Q: What does r2SCAN+rVV10 give for a pseudomorphic Ag film on Al(100) (coverage of 1 monolayer)?
A: The work function is 4.40 eV, the nearest-neighbor distance from the first layer to substrate Al is 2.75 Å, the magnitude of the Hirshfeld spin population N↑ − N↓ per atom in the top layer is 0.00 μB and the surface d-band center vs. E_F, top layer is -5.09 eV.

Q: What does rev-vdW-DF2 give for Si-terminated CoSi2(111) with an adlayer of C atoms (A = 1.12 nm²) (remark: the surface itself rearranges)?
A: The eΦ at an adsorbate coverage of 0.9 per nm² is 5.01 eV, the mean net charge per adsorbate from Bader analysis, coverage 0.9 per nm² is -1.67 e, the eΦ at an adsorbate coverage of 9.9 per nm² is 4.41 eV, the mean net charge per adsorbate from Bader analysis, coverage 9.9 per nm² is -2.09 e, the eΦ at an adsorbate coverage of 13.5 per nm² is 4.80 eV and the mean net charge per adsorbate from Bader analysis, coverage 13.5 per nm² is -1.99 e.

Q: What does r2SCAN give for a free-standing 0.61 nm diameter [100] nanowire of cubic NiSi2 (space group Fm-3m) (wire stoichiometry Ni4Si8, 12 atoms in the 1D unit cell) (remark: this method missed its lab check on elements' work functions; partly reconstructed from the ideal cut; magnetic here, unlike the bulk, perhaps spuriously)?
A: The work function is 4.80 eV.

Q: What does r2SCAN give for a free-standing 4.05 nm thick (110) film of cubic Cu (space group Fm-3m) (thickness of 32 atomic planes) (remark: this method missed its lab check on elements' work functions)?
A: The work function is 4.35 eV.